{"formula": "an isolated pair of neutral Fe and I atoms", "case": "lowest electronic state found", "xc": "scalar-relativistic r2SCAN", "ε_HOMO(R = 0.7 Å) [eV]": -5.93, "ε_HOMO(R = 0.8 Å) [eV]": -5.22, "ε_HOMO(R = 0.9 Å) [eV]": -5.34, "ε_HOMO(R = 1 Å) [eV]": -5.89, "ε_HOMO(R = 1.1 Å) [eV]": -4.83, "ε_HOMO(R = 1.2 Å) [eV]": -4.90}
{"formula": "F + Ta system (two neutral atoms in free space)", "case": "lowest-energy electronic state found", "xc": "scalar-relativistic r2SCAN", "ε_HOMO(R = 1.1 Å) [eV]": -4.13, "ε_HOMO(R = 1.2 Å) [eV]": -3.97, "ε_HOMO(R = 1.3 Å) [eV]": -3.97, "ε_HOMO(R = 1.4 Å) [eV]": -4.06, "ε_HOMO(R = 1.5 Å) [eV]": -4.21}
{"formula": "N + Br system (two neutral atoms in free space)", "case": "lowest-energy electronic state found", "xc": "scalar-relativistic r2SCAN", "ε_HOMO(R = 0.4 Å) [eV]": -3.40, "ε_HOMO(R = 0.45 Å) [eV]": -3.61, "ε_HOMO(R = 0.5 Å) [eV]": -2.92, "ε_HOMO(R = 0.6 Å) [eV]": -3.37, "ε_HOMO(R = 0.7 Å) [eV]": -3.88, "ε_HOMO(R = 0.8 Å) [eV]": -4.34}
{"formula": "Si + Hf system (two neutral atoms in free space)", "case": "lowest-energy electronic state found", "xc": "scalar-relativistic r2SCAN", "ε_HOMO(R = 1.2 Å) [eV]": -4.09, "ε_HOMO(R = 1.3 Å) [eV]": -3.76, "ε_HOMO(R = 1.4 Å) [eV]": -4.19, "ε_HOMO(R = 1.5 Å) [eV]": -4.28, "ε_HOMO(R = 1.6 Å) [eV]": -3.92, "ε_HOMO(R = 1.8 Å) [eV]": -4.61}
{"formula": "system of two uncharged Co atoms in free space", "case": "lowest-energy electronic state found", "xc": "scalar-relativistic r2SCAN", "ε_HOMO(R = 1.2 Å) [eV]": -2.83, "ε_HOMO(R = 1.3 Å) [eV]": -2.97, "ε_HOMO(R = 1.4 Å) [eV]": -3.76, "ε_HOMO(R = 1.5 Å) [eV]": -3.40, "ε_HOMO(R = 1.6 Å) [eV]": -3.18, "ε_HOMO(R = 1.8 Å) [eV]": -4.25}
{"formula": "an isolated pair of neutral W and Re atoms", "case": "lowest electronic state found", "xc": "scalar-relativistic r2SCAN", "ε_HOMO(R = 1.6 Å) [eV]": -3.87, "ε_HOMO(R = 1.8 Å) [eV]": -4.12, "ε_HOMO(R = 2 Å) [eV]": -4.14}
{"formula": "Ti + Cd system (two neutral atoms in free space)", "case": "lowest-energy electronic state found", "xc": "scalar-relativistic r2SCAN", "ε_HOMO(R = 2.2 Å) [eV]": -3.73, "ε_HOMO(R = 2.4 Å) [eV]": -3.57, "ε_HOMO(R = 2.6 Å) [eV]": -3.43}
{"formula": "B + Mn system (two neutral atoms in free space)", "case": "lowest-energy electronic state found", "xc": "scalar-relativistic r2SCAN", "ε_HOMO(R = 0.35 Å) [eV]": -3.31, "ε_HOMO(R = 0.4 Å) [eV]": -2.40, "ε_HOMO(R = 0.45 Å) [eV]": -1.80, "ε_HOMO(R = 0.5 Å) [eV]": -1.46, "ε_HOMO(R = 0.6 Å) [eV]": -3.04, "ε_HOMO(R = 0.7 Å) [eV]": -3.22}